Calculated properties

| Crystal | Case | Theory | Remark | V_Voronoi of the S solute [Å3] |
|---|---|---|---|---|
| S substituting for Ni at the coincidence interface of NiAl(110) with Si-terminated 3C-SiC(111) | most favorable segregation site, 1 solute per 1.16 nm², supercell with 10:14 surface cells, rotation angle 10.9°, in-plane strains in SiC of 1.4% and -0.6% | r²SCAN | an idealized interface, with no sites tried inside the SiC | 15.1 |
| S substituting for Ru at the coincidence interface of RuAl(110) with Ti-terminated TiN(111) | most stable site, one solute atom per 1.64 nm², matched at 13:21 surface cells, rotated by 11.3°, TiN strained by 1.7% and -1.2% | r²SCAN | an idealized interface, with no sites tried inside the TiN | 14.9 |